{"compound": "C20H28N2O4", "space_group": "P-1", "method": "r2SCAN+rVV10", "avg. Bader vol. (C) [Å³]": 9.9, "avg. Bader vol. (H) [Å³]": 5.4, "avg. Bader vol. (O) [Å³]": 16.6, "avg. Bader vol. (N) [Å³]": 13.3}
{"compound": "Ag6MnCl12", "space_group": "R-3", "method": "r2SCAN+U+rVV10", "avg. Bader vol. (Ag) [Å³]": 18.2, "avg. Bader vol. (Mn) [Å³]": 10.0, "avg. Bader vol. (Cl) [Å³]": 25.9}
{"compound": "Nb4MnPt5", "space_group": "P4/mmm", "method": "DFT (r2SCAN)", "avg. Bader vol. (Nb) [Å³]": 13.2, "avg. Bader vol. (Mn) [Å³]": 10.6, "avg. Bader vol. (Pt) [Å³]": 19.1}
{"compound": "Sr3Ga4Ge4", "space_group": "C2/m", "method": "DFT (r2SCAN)", "avg. Bader vol. (Sr) [Å³]": 20.1, "avg. Bader vol. (Ga) [Å³]": 22.5, "avg. Bader vol. (Ge) [Å³]": 27.5}
{"compound": "LaMgIr", "space_group": "Pnma", "method": "DFT (r2SCAN)", "avg. Bader vol. (La) [Å³]": 22.4, "avg. Bader vol. (Mg) [Å³]": 7.1, "avg. Bader vol. (Ir) [Å³]": 37.6}
{"compound": "Gd11Ni4In9", "space_group": "Cmmm", "method": "DFT (r2SCAN)", "avg. Bader vol. (Gd) [Å³]": 20.0, "avg. Bader vol. (Ni) [Å³]": 20.8, "avg. Bader vol. (In) [Å³]": 30.7}
{"compound": "LiBa2Ge3", "space_group": "Fddd", "method": "DFT (r2SCAN)", "avg. Bader vol. (Li) [Å³]": 4.2, "avg. Bader vol. (Ba) [Å³]": 30.1, "avg. Bader vol. (Ge) [Å³]": 34.7}
{"compound": "PuWC2", "space_group": "Pnma", "method": "DFT (r2SCAN)", "avg. Bader vol. (Pu) [Å³]": 16.6, "avg. Bader vol. (W) [Å³]": 12.7, "avg. Bader vol. (C) [Å³]": 11.4}
{"compound": "AgZnNi2F8", "space_group": "C2/m", "method": "r2SCAN+U", "avg. Bader vol. (Ag) [Å³]": 14.7, "avg. Bader vol. (Zn) [Å³]": 8.5, "avg. Bader vol. (Ni) [Å³]": 9.1, "avg. Bader vol. (F) [Å³]": 13.0}
{"compound": "K6CdF8", "space_group": "Fm-3m", "method": "DFT (r2SCAN)", "avg. Bader vol. (K) [Å³]": 19.5, "avg. Bader vol. (Cd) [Å³]": 14.5, "avg. Bader vol. (F) [Å³]": 17.3}
{"compound": "Mg5Rh4Pt", "space_group": "P4/mmm", "method": "DFT (r2SCAN)", "avg. Bader vol. (Mg) [Å³]": 5.1, "avg. Bader vol. (Rh) [Å³]": 24.3, "avg. Bader vol. (Pt) [Å³]": 25.9}
{"compound": "KBa2USe5", "space_group": "Immm", "method": "r2SCAN+rVV10", "avg. Bader vol. (K) [Å³]": 26.5, "avg. Bader vol. (Ba) [Å³]": 29.4, "avg. Bader vol. (U) [Å³]": 19.0, "avg. Bader vol. (Se) [Å³]": 41.9}
{"compound": "Ag12Zn3Al", "space_group": "P4/mmm", "method": "DFT (r2SCAN)", "avg. Bader vol. (Ag) [Å³]": 17.6, "avg. Bader vol. (Zn) [Å³]": 13.8, "avg. Bader vol. (Al) [Å³]": 11.9}
{"compound": "Rh3Ir3Pt", "space_group": "R-3", "method": "DFT (r2SCAN)", "avg. Bader vol. (Rh) [Å³]": 13.3, "avg. Bader vol. (Ir) [Å³]": 14.6, "avg. Bader vol. (Pt) [Å³]": 15.1}
{"compound": "Sc6O5", "space_group": "C2/m", "method": "DFT (r2SCAN)", "avg. Bader vol. (Sc) [Å³]": 11.9, "avg. Bader vol. (O) [Å³]": 12.3}
{"compound": "Sr4Mn3Ge3O15", "space_group": "P6_3/m", "method": "r2SCAN+U", "avg. Bader vol. (Sr) [Å³]": 17.1, "avg. Bader vol. (Mn) [Å³]": 7.5, "avg. Bader vol. (Ge) [Å³]": 7.8, "avg. Bader vol. (O) [Å³]": 14.6}
{"compound": "YSb2", "space_group": "Cmce", "method": "r2SCAN+rVV10", "avg. Bader vol. (Y) [Å³]": 16.8, "avg. Bader vol. (Sb) [Å³]": 33.0}
{"compound": "Ca2Cu2SbP", "space_group": "P-6m2", "method": "DFT (r2SCAN)", "avg. Bader vol. (Ca) [Å³]": 13.9, "avg. Bader vol. (Cu) [Å³]": 17.9, "avg. Bader vol. (Sb) [Å³]": 33.4, "avg. Bader vol. (P) [Å³]": 28.8}
{"compound": "La3Pd2Pt2Ge4", "space_group": "Immm", "method": "DFT (r2SCAN)", "avg. Bader vol. (La) [Å³]": 22.0, "avg. Bader vol. (Pd) [Å³]": 23.8, "avg. Bader vol. (Pt) [Å³]": 21.5, "avg. Bader vol. (Ge) [Å³]": 19.7}
{"compound": "KMgCrSe3", "space_group": "P2_1/m", "method": "r2SCAN+rVV10", "avg. Bader vol. (K) [Å³]": 22.0, "avg. Bader vol. (Mg) [Å³]": 6.0, "avg. Bader vol. (Cr) [Å³]": 11.6, "avg. Bader vol. (Se) [Å³]": 36.4}
{"compound": "Ag2SbPS4", "space_group": "Cm", "method": "DFT (r2SCAN)", "avg. Bader vol. (Ag) [Å³]": 21.4, "avg. Bader vol. (Sb) [Å³]": 23.7, "avg. Bader vol. (P) [Å³]": 16.0, "avg. Bader vol. (S) [Å³]": 25.9}
{"compound": "MgO2 (magnesium peroxide)", "space_group": "Pa-3", "method": "DFT (r2SCAN)", "avg. Bader vol. (Mg) [Å³]": 4.6, "avg. Bader vol. (O) [Å³]": 11.8}
{"compound": "GdGaGe2O7", "space_group": "P2_1/c", "method": "DFT (r2SCAN)", "avg. Bader vol. (Gd) [Å³]": 14.1, "avg. Bader vol. (Ga) [Å³]": 7.9, "avg. Bader vol. (Ge) [Å³]": 7.8, "avg. Bader vol. (O) [Å³]": 13.7}
{"compound": "Ni5SnGe", "space_group": "P4/mmm", "method": "DFT (r2SCAN)", "avg. Bader vol. (Ni) [Å³]": 12.2, "avg. Bader vol. (Sn) [Å³]": 15.1, "avg. Bader vol. (Ge) [Å³]": 13.6}
{"compound": "beta-beryllium", "method": "DFT (r2SCAN)", "avg. Bader vol. (Be) [Å³]": 7.2}
{"compound": "Mg2SnBr6", "space_group": "P-31m", "method": "r2SCAN+rVV10", "avg. Bader vol. (Mg) [Å³]": 6.0, "avg. Bader vol. (Sn) [Å³]": 22.9, "avg. Bader vol. (Br) [Å³]": 37.8}
{"compound": "Pd2CuAl3", "space_group": "P4/mmm", "method": "DFT (r2SCAN)", "avg. Bader vol. (Pd) [Å³]": 21.9, "avg. Bader vol. (Cu) [Å³]": 17.5, "avg. Bader vol. (Al) [Å³]": 7.1}
{"compound": "CuFeO", "space_group": "P4/nmm", "method": "DFT (r2SCAN)", "avg. Bader vol. (Cu) [Å³]": 11.8, "avg. Bader vol. (Fe) [Å³]": 9.1, "avg. Bader vol. (O) [Å³]": 10.0}
{"compound": "vacancy-ordered double perovskite rubidium hexabromopalladate", "method": "r2SCAN+rVV10", "avg. Bader vol. (Rb) [Å³]": 27.3, "avg. Bader vol. (Pd) [Å³]": 14.1, "avg. Bader vol. (Br) [Å³]": 34.2}
{"compound": "Pd6Cu5Sn", "space_group": "Cmmm", "method": "DFT (r2SCAN)", "avg. Bader vol. (Pd) [Å³]": 16.0, "avg. Bader vol. (Cu) [Å³]": 11.2, "avg. Bader vol. (Sn) [Å³]": 14.5}
{"compound": "Zr4AuC2S", "space_group": "P-6m2", "method": "DFT (r2SCAN)", "avg. Bader vol. (Zr) [Å³]": 13.1, "avg. Bader vol. (Au) [Å³]": 27.1, "avg. Bader vol. (C) [Å³]": 15.0, "avg. Bader vol. (S) [Å³]": 21.0}
{"compound": "SrGa2Al2", "space_group": "I4/mmm", "method": "DFT (r2SCAN)", "avg. Bader vol. (Sr) [Å³]": 19.7, "avg. Bader vol. (Ga) [Å³]": 26.8, "avg. Bader vol. (Al) [Å³]": 17.7}